Calculated properties

Crystal  Symmetry  System  Method  Remark  Result
Re(0001) (clean surface)  -  ordered monolayer of the thiol C4H10S (R-SH → RS* + ½ H2, R = butyl), 3.81 × 10¹⁴ molecules/cm², 1 per cell  r2SCAN+rVV10 on rev-vdW-DF2 geometries  not checked against measurements  reaction energy per molecule (from the uncoated surface and the gas, negative if favourable) -2.47 eV; work function of the uncoated surface 5.18 eV
Pb in bcc Mo at the Σ = 3 symmetric tilt boundary, GB plane (112), rotation axis [1-10]  -  Mo-site substitution at the loosest site, GB area per solute 0.73 nm²  r2SCAN  this method missed its lab check  segregation energy from a substitutional site in bulk Mo (negative if bound) -0.41 eV
4H-silicon carbide  -  scandium dopant on a silicon site complexed with an oxygen dopant on a carbon site, ground-state structure at each charge state q  r2SCAN  not checked against measurements  relaxation volume (charge 0) 9.9 Å³; slope of the formation energy with tensile biaxial strain in the (001) plane (charge 0) -296 meV/%; slope of the formation energy with tensile strain under uniaxial stress along [100] (charge 0, minimum over orientations) -180 meV/%; slope of the formation energy with tensile strain under uniaxial stress along [100] (charge 0, maximum over orientations) -66 meV/%
Ni3Si  Pm-3m  W migration by the vacancy mechanism, on Ni's site, paired with a vacancy of Ni  r2SCAN  not checked against measurements; an upper bound; activation energies built on it missed their lab check  migration barrier (in all three dimensions) 1.01 eV; top of the highest hop in which the guest moves (above the lowest guest-vacancy pair) 0.84 eV
bare C54-TiSi2(001)  -  surface Ti atom (bonded to H and 8 Si; 0.1 Å below the adsorbate-free surface's top heavy atom) beside intact adsorbed W(NtBu)2(NMe2)2, coverage 0.64 per nm²  PBEsol ΔSCF on r2SCAN+rVV10 geometries  its lab check passed, but had no case like this; the thin slab distorts; the surface is metastable, as it has a lower form; partly dissociated, with a bond stretched by over 18%; a bond of the surface opens  core-level Ti 2p3/2 binding-energy shift (relative to the substrate's own line) 0.22 eV
bare rutile TiO2(110)  -  ordered monolayer of the thiol C11H24OS (R-SH → RS* + H*, R = 11-hydroxyundecyl, H* on a surface anion), 3.49 molecules per nm², 2 per cell  rev-vdW-DF2  sensitive to the slab's thickness; protons moved, so the layer isn't quite the equation's product  number of gauche bonds in the tails 0 per cell; mean number of bonds to the surface 1 per molecule; mean bond length from the molecule's S to the surface's Ti 2.58 Å
ZrO2  Pca21  interstitial Au  r2SCAN  this charge state isn't settled  Bader charge of the Au atom (defect charge -4) -0.87 e; Bader charge of the Au atom (defect charge -5) -0.88 e
bixbyite indium oxide  Ia-3  technetium dopant on an indium site, charge +2, spin 1, on the In site with 6 O at a mean 2.19 Å, about C2 symmetry, nucleus: In with 6 O at 2.10 to 2.32 Å, 3.87 Å from the atom with the most spin, mean of 2 alike  PBEsol on HSE06 geometries  the isotropic part lacks core polarization  isotropic ¹¹⁵In hyperfine coupling a 17.8 MHz; axial ¹¹⁵In hyperfine coupling b (A∥ = a + 2b) 0.48 MHz
monoanion [WCl(OH)4(H2O)]⁻ in water solution  -  oct., spin mult. 3  ωB97M-V/SMD//B3LYP-D4 with no outer waters  -  Wiberg bond order from W to Cl 0.47; lowest Wiberg bond order from W to hydroxide 0.59; highest Wiberg bond order from W to hydroxide 0.82; Wiberg bond order from W to water 0.24
gas-phase ligand exchange Co(EtCp)2 + AlH3 → CoH(EtCp) + AlH2(EtCp)  -  -  transition-state theory with Eckart tunneling on ωB97M-V//ωB97X-D3(BJ)  not checked against measurements; needs a change of spin, so may be far slower; another path, which needs no crossing of spins, may set the rate; overstated, as the saddle lies below the reactants  log10 of the rate constant in cm³ molecule⁻¹ s⁻¹ (100 °C, quartet path, high-pressure limit) -16.1; log10 of the rate constant in cm³ molecule⁻¹ s⁻¹ (200 °C, quartet path, high-pressure limit) -13.9; log10 of the rate constant in cm³ molecule⁻¹ s⁻¹ (300 °C, quartet path, high-pressure limit) -12.7; log10 of the rate constant in cm³ molecule⁻¹ s⁻¹ (400 °C, quartet path, high-pressure limit) -12.6
Mn_Co substitutional defect at the coincidence-site interface of B20-type CoSi(001) and Ti-terminated TiN(111)  -  areal solute density 1/1.15 nm⁻², commensurate 6:15 surface cells, θ = 0°, ε(TiN) = 1.5%, -2.4%  PBEsol  the same calculation in r2SCAN missed its lab check; an idealized interface, with no sites tried inside the TiN; the interface was relaxed in a higher electronic state; the conductor would break within itself first  Rice-Wang change in the work of separation per solute atom (negative if embrittling) (solute on the CoSi fracture surface) 0.19 eV
cubic scandium oxide  Ia-3  scandium-vacancy-assisted migration of scandium-site yttrium, path: the lowest for long-range travel along one line, charge -3  HSE06  a rival form or path lies close; not checked against measurements  lowest principal value of the saddle's elastic dipole less the ground state's orientation average (positive if it expands the crystal) -10.0 eV; middle principal value of the saddle's elastic dipole less the ground state's orientation average (positive if it expands the crystal) 0.8 eV; highest principal value of the saddle's elastic dipole less the ground state's orientation average (positive if it expands the crystal) 11.7 eV
reaction Ir(EtCp)(cod)* + O* → Ir(cyclo[CH2CH2CHCHCH2CHCHCH])(EtCp)* + OH* on Ir(100)  -  cod: 1,5-cyclooctadiene  RPBE//rev-vdW-DF2  this method puts whole depositions too far uphill; an adsorbate's ring lies on the surface, and has nearly left its metal  reaction energy (each species adsorbed separately) -1.62 eV
silicon (Si)  -  substitutional tellurium complexed with substitutional antimony, charge 0, spin 1/2, about C3v symmetry, nucleus: Si with 3 Si at 2.33 to 2.34 Å and 1 Te at 2.57 Å, with the most spin, mean of 3 alike  PBEsol on HSE06 geometries  the cell is far too small for this state  net spin on the atom (in its Voronoi cell) 0.071 electrons
gallium nitride (GaN)  -  zinc dopant on a gallium site complexed with a calcium dopant on a gallium site, charge -1, spin 1/2, about Cs symmetry, nucleus: Ga with 4 N at 1.94 to 1.95 Å, 3.35 Å from the atom with the most spin  HSE06  the isotropic part lacks core polarization  principal ⁶⁹Ga hyperfine value (smallest in size) -7.06 MHz; principal ⁶⁹Ga hyperfine value (middle in size) -8.31 MHz; principal ⁶⁹Ga hyperfine value (largest in size) -8.75 MHz
a-InGaZnO (In:Ga:Zn = 2:1:1)  -  O atom (bonded to 1 In, 1 Ga and 2 Zn; 3.26 Å from the defect) at an O vacancy with one H 2.6 Å away (charge -1; as H on metal; the missing O was bonded to 2 In and 2 Zn; the metals nearest to the vacant site are Zn at 1.6 Å, In at 1.9 Å, In at 2.1 Å, Zn at 2.5 Å and Zn at 3.5 Å)  HSE06 on r2SCAN geometries  such values missed their lab check; a learned potential made the glass; metals trap two of the electrons, and in HSE06 such forms are almost never as stable as charge +1  quadrupole coupling C_Q of ¹⁷O -1.48 MHz
the reaction NiCp(NO)* → Ni(NO)* + (Cp)* on Al/Ni-terminated NiAl(110) precovered with 22.4 Ni per nm²  -  0.94 nm² cell  RPBE//rev-vdW-DF2  the surface itself rearranges; the layer rearranges into a higher form than its reference, and a lower one may exist; an adsorbed state may be short-lived; only an estimate, as no saddle converged  activation barrier from the adsorbed reactant 0.69 eV
transition state of oxygen in-diffusion at the Si–Ti-terminated TiSi(210) surface  -  axes b < c < a, the most weakly bound atom of an adsorbed layer of 5.1 O atoms/nm² (5 per cell), with the others left on the surface, between its most stable site up to 2.15 Å deep and that 2.15 to 4.3 Å deep  rev-vdW-DF2  -  height of O above the clean surface's top atoms -2.95 Å; distance from O to the nearest Si 1.68 Å; distance from O to the nearest Ti 1.92 Å; distance from O to the nearest other O of the layer 3.77 Å; Bader charge of O -1.51 e
aluminum nitride (AlN)  -  zirconium dopant on an aluminum site complexed with an oxygen dopant on a nitrogen site, charge 0, spin 1, about Cs symmetry, nucleus: Zr with 4 N at 2.10 to 2.69 Å and 1 O at 2.21 Å, part of the defect and with the most spin  PBEsol on HSE06 geometries  not checked against measurements; the ground state is unsure  quadrupole coupling eQVzz/h of ⁹¹Zr -11.7 MHz
CoCl2 adsorbed on Al/Co-terminated CoAl(110) precovered with 5.5 C2H5 per nm²  -  0.91 nm² cell  rev-vdW-DF2  the layer rearranges into a higher form than its reference, and a lower one may exist; the search may have missed a lower arrangement of the layer  shortest bond from adsorbate Co to surface Al 2.33 Å; shortest bond from adsorbate Co to surface Co 2.43 Å; shortest bond from adsorbate Cl to surface Co 2.28 Å; longest Co-Cl bond length within the adsorbate 2.19 Å
a-InGaZnO (In:Ga:Zn = 3:1:2)  -  O atom (bonded to 3 In and 1 Ga; 2.99 Å from the defect) at an O vacancy with one H 2.0 Å away (charge -1; as H on metal; the missing O was bonded to 3 In; the metals nearest to the vacant site are In at 1.7 Å, In at 1.7 Å, In at 2.2 Å, Ga at 3.6 Å and Ga at 3.6 Å)  LAK on r2SCAN geometries  such values missed their lab check; a learned potential made the glass; metals trap two of the electrons, and in HSE06 such forms are almost never as stable as charge +1; the sign means little, as η is near 1  quadrupole coupling C_Q of ¹⁷O 1.51 MHz
additional H atom in a-W36Si14N50  -  one model cell, minimum-energy site, neighbouring W (1.86, 1.91 Å) and N (2.45 Å), no ZPE  r2SCAN  not checked against measurements; a site's energy may be too low, if the glass itself settled; a learned potential made the glass  solution energy at the most stable site (per atom, from H2 gas) -0.74 eV
reaction SiCH3* → CH3* + Si* on Si-terminated HfSi(210) (axes b < c < a)  -  -  harmonic transition-state theory on rev-vdW-DF2  this method missed its lab check on barriers  log10 of the forward rate constant in s⁻¹ (200 °C) 5.4; log10 of the forward rate constant in s⁻¹ (300 °C) 6.6; log10 of the forward rate constant in s⁻¹ (400 °C) 7.5; log10 of the backward rate constant in s⁻¹ (300 °C, per site at unit coverages) 9.1
β-Si3N4(10-10) with 4.5 NH2 and 4.5 NH per nm²  -  Cl atom (bonded to Al; accepting an H bond from N; one of 3 alike) of intact adsorbed AlCl3, coverage 0.76 per nm²  r2SCAN ΔSCF on r2SCAN+rVV10 geometries  its lab check passed, but had no case like this  core-level Cl 2p3/2 binding energy (from the vacuum level of the adsorbate-free surface, calibrated to one measured line) 202.47 eV
gaseous AlMe(Me-amd)  -  name: (N,N'-dimethylacetamidinato)(methyl)aluminium  G0W0@ωB97X-D3(BJ)//ωB97X-D3(BJ)  not checked against measurements  binding energy of occupied level 19 (counted from the highest, with levels of like energy grouped) 23.4 eV; binding energy of occupied level 20 (counted from the highest, with levels of like energy grouped) 24.1 eV; binding energy of occupied level 21 (counted from the highest, with levels of like energy grouped) 26.9 eV; binding energy of occupied level 22 (counted from the highest, with levels of like energy grouped) 29.6 eV
silicon vacancy close to the Si(001)/Si3N4 interface  -  3.8 Å deep on the Si side of interface 1, 4 Si bonds at the site  HSE06  one site in one model; the defect moves or rebonds away from this site; the carrier is trapped on other atoms nearby; this method missed its lab check  isotropic Si-29 hyperfine coupling of the atom with the most spin (charge state 0) -116.4 MHz
α-quartz silica  P3221  tin dopant on a silicon site complexed with a sulfur dopant on an oxygen site, charge +1, spin 1/2, about C1 symmetry, nucleus: O with 2 Si at 1.62 to 1.63 Å, 3.02 Å from the atom with the most spin  PBEsol on HSE06 geometries  -  isotropic ¹⁷O hyperfine coupling a -15.2 MHz; axial ¹⁷O hyperfine coupling b (A∥ = a + 2b) -7.62 MHz; quadrupole coupling eQVzz/h of ¹⁷O -4.86 MHz; net spin on the atom (in its Voronoi cell) 0.051 electrons
bilayer of GaSe-type Ga2SSe (S-Ga-Ga-Se from the bottom) on GaSe in AbbA AbbA stacking  -  registry given bottom first, anions in caps, strained to a shared lattice constant a  optB86b-vdW  not checked against measurements  electrostatic potential step (vacuum above minus below) 281.7 mV
aqueous cleavage of the Si-O bond of Si(OH)3-OC(O)CH3 (a cluster model of deposited SiO2) by water  -  associative reaction in pure water with 3 more waters included explicitly  LC-ωPBE-D3(BJ)/SMD//B3LYP-D4  this method missed its lab check  Gibbs energy of the reactant complex relative to the separated reactants (25 °C) 10.4 kJ/mol; Gibbs energy of the first transition state relative to the separated reactants (Si-O forms, 25 °C) 41.6 kJ/mol; Gibbs energy of the intermediate relative to the separated reactants (adduct, 25 °C) 26.6 kJ/mol; Gibbs energy of the product complex relative to the separated reactants (25 °C) -7.1 kJ/mol
all-amorphous Al2O3-on-InGaZnO4 stack  -  O atom (bonded to 1 Al at 1.81 Å and 2 Ga at 1.88 to 1.94 Å; 4.5 Å from the defect's centre; 0.1 Å into the amorphous Al2O3 from the interface) at an O vacancy (charge +2; 0.2 Å into the amorphous InGaZnO4 from the interface) in a stack  r2SCAN ΔSCF on HSE06 geometries  atoms' shifts narrowly missed their lab check; one small model of the interface; includes a wider rearrangement of the stack; not converged with the cell's size  core-level O 1s binding-energy shift (relative to the mean line inside the amorphous Al2O3 without the defect) 0.65 eV
a single Si adatom on V(110)  -  -  RPBE  not checked against measurements; the slab's magnetism may be an artefact  adsorption energy from the free atom (negative if bound) -4.740 eV
gas-phase reaction between Ga(CH3)3 and NH2 yielding Ga(CH2)(CH3)2 and NH3 by abstraction  -  -  r2SCAN-D4//ωB97X-D3(BJ)  the same calculation in ωB97M-V missed its lab check on activation energies  activation enthalpy at 298 K (from separated reactants, doublet path) -8.5 kJ/mol